Computed values

ordered Mg₀.₅Zn₀.₅O [P-4m2, tetragonal] / DFT (PBEsol) / elastic constant C33: 148.2 GPa / elastic constant C44: 70.45 GPa / Poisson's ratio (Hill average): 0.356 / longitudinal speed of sound in a polycrystal: 6.661 km/s / transverse speed of sound in a polycrystal: 3.152 km/s / elastic Debye temperature: 463.2 K
CoPtGe2Si2 [R-3m] / DFT (PBEsol) / elastic constant C33: 204.1 GPa / elastic constant C44: 40.12 GPa / Drude plasma energy (mean over directions): 4.789 eV / Drude plasma energy (in the basal plane): 4.996 eV / Drude plasma energy (along c): 4.344 eV / resistivity times mean free path, ρλ (mean over directions): 17.44 10⁻¹⁶ Ω m²
Nb2 Si2 Zr1 [P4/mbm, tetragonal] / DFT (PBEsol) / elastic constant C33: 301.3 GPa / elastic constant C44: 126.4 GPa / Poisson's ratio (Hill average): 0.230 / longitudinal speed of sound in a polycrystal: 7.127 km/s / transverse speed of sound in a polycrystal: 4.220 km/s / elastic Debye temperature: 548.4 K
Ba2RuRhSi2 [P-4m2] / DFT (PBEsol) / elastic constant C33: 9.41 GPa / elastic constant C44: 9.43 GPa / Poisson's ratio (Hill average): 0.193 / longitudinal speed of sound in a polycrystal: 3.063 km/s / transverse speed of sound in a polycrystal: 1.890 km/s / elastic Debye temperature: 209.5 K
As1 Lu1 Te1 [P4/nmm, tetragonal] / DFT (PBEsol) / elastic constant C33: 115.3 GPa / elastic constant C44: 33.17 GPa / Poisson's ratio (Hill average): 0.270 / longitudinal speed of sound in a polycrystal: 3.795 km/s / transverse speed of sound in a polycrystal: 2.130 km/s / elastic Debye temperature: 248.3 K
Ba1 Sb2 Sr2 [P-3m1, trigonal] / DFT-LDA / elastic constant C33: 35.65 GPa / elastic constant C44: 20.92 GPa / Poisson's ratio (Hill average): 0.283 / longitudinal speed of sound in a polycrystal: 3.372 km/s / transverse speed of sound in a polycrystal: 1.855 km/s / elastic Debye temperature: 183.6 K
O1 S1 Zn2 [I-42d, tetragonal] / DFT (PBEsol) / elastic constant C33: 136.8 GPa / elastic constant C44: 57.93 GPa / Poisson's ratio (Hill average): 0.345 / longitudinal speed of sound in a polycrystal: 5.615 km/s / transverse speed of sound in a polycrystal: 2.731 km/s / elastic Debye temperature: 370.0 K
LaIn3Cu4O8 [R-3m] / DFT (PBEsol) / elastic constant C33: 298.7 GPa / elastic constant C44: 15.94 GPa / Poisson's ratio (Hill average): 0.383 / longitudinal speed of sound in a polycrystal: 5.204 km/s / transverse speed of sound in a polycrystal: 2.270 km/s / elastic Debye temperature: 312.6 K